Calculated properties

Within r2SCAN+U, a Mg4NbV4P15O48(11-1) slab in P1, no. 1 is found to have a surface energy σ of 0.83 J/m2. a half-Heusler ScPtSb(210) slab was studied in DFT-r2SCAN, where its surface energy σ equals 1.46 J/m2. Within r2SCAN+rVV10, an In3Al7Sb10(041) slab in C222, no. 21 is found to have a surface energy σ of 0.76 J/m2. Within DFT-r2SCAN, a MgHf2O5(001) slab in Cmcm, no. 63 is found to have a surface energy σ of 1.19 J/m2. Within r2SCAN+rVV10, a Sr3LaSbTe3(001) slab in P4/mmm, no. 123 (remark: may be polar) is found to have a surface energy σ of 0.52 J/m2. Within r2SCAN+rVV10, the (10-11) surface of AgAu2TaTe4 in P3m1 (remark: perhaps lowered by a distortion) is found to have a surface energy σ of 0.31 J/m2. a Zr4V2W3Re3(11-26) slab in R-3m, no. 166 was studied in DFT-r2SCAN, where its surface energy σ equals 3.03 J/m2. a Ba2AlNbO6(01-18) slab in R-3m, no. 166 was studied in DFT-r2SCAN, where its surface energy σ equals 0.97 J/m2.